Simulation summary

InKS2 [R-3m], (11-20) face, t_film = 3.9 Å / DFT (r2SCAN) / mean distance to the nearest neighbour: 2.675 Å / distance between the film's outermost nuclei: 2.413 Å / shortest distance between two atoms: 2.491 Å
NbVN2 [P3m1], (11-20) surface, 6.1 Å film / DFT-PBEsol / mean distance to the nearest neighbour: 1.885 Å / distance between the film's outermost nuclei: 4.858 Å / shortest distance between two atoms: 1.784 Å
PbGe [F-43m], (110) surface, 9.1 Å film / DFT-PBE / mean distance to the nearest neighbour: 2.777 Å / distance between the film's outermost nuclei: 7.553 Å / shortest distance between two atoms: 2.753 Å
SnSrP [P4/nmm], (100) face, t_film = 6.5 Å / DFT-PBEsol / mean distance to the nearest neighbour: 2.620 Å / distance between the film's outermost nuclei: 4.295 Å / shortest distance between two atoms: 2.417 Å
CsCl-type AgLi, (110) face, t_film = 4.4 Å / DFT-PBEsol / mean distance to the nearest neighbour: 2.735 Å / distance between the film's outermost nuclei: 2.834 Å / shortest distance between two atoms: 2.735 Å
La2Pd2Cd [P4/mbm], (101) surface, 7.0 Å film / DFT-PBEsol / mean distance to the nearest neighbour: 2.822 Å / distance between the film's outermost nuclei: 6.074 Å / shortest distance between two atoms: 2.668 Å
RhCo2 [P-3m1], (10-10) surface, 6.8 Å film / DFT-PBE / mean distance to the nearest neighbour: 2.430 Å / distance between the film's outermost nuclei: 5.504 Å / shortest distance between two atoms: 2.334 Å
ZnCdMgO3 [Imm2], (100) face, t_film = 5.0 Å / DFT-PBEsol / mean distance to the nearest neighbour: 1.953 Å / distance between the film's outermost nuclei: 3.479 Å / shortest distance between two atoms: 1.876 Å
In3AsP2 [P4mm], (110) face, t_film = 5.6 Å / DFT-PBE (remark: doubtful: the k-mesh, or the interpolation on it, may be too coarse) / mean distance to the nearest neighbour: 2.605 Å / distance between the film's outermost nuclei: 3.395 Å / shortest distance between two atoms: 2.375 Å
WC-type molybdenum monocarbide, (11-20) face, t_film = 4.4 Å / DFT-PBE / mean distance to the nearest neighbour: 2.074 Å / distance between the film's outermost nuclei: 2.688 Å / shortest distance between two atoms: 2.034 Å
Nb3ZrC4 [R-3m], (11-20) face, t_film = 4.8 Å / DFT-PBE / mean distance to the nearest neighbour: 2.183 Å / distance between the film's outermost nuclei: 3.192 Å / shortest distance between two atoms: 2.117 Å
SnCuAg [I4/mmm], (001) face, t_film = 12.6 Å / DFT (r2SCAN) / mean distance to the nearest neighbour: 2.703 Å / distance between the film's outermost nuclei: 9.980 Å / shortest distance between two atoms: 2.672 Å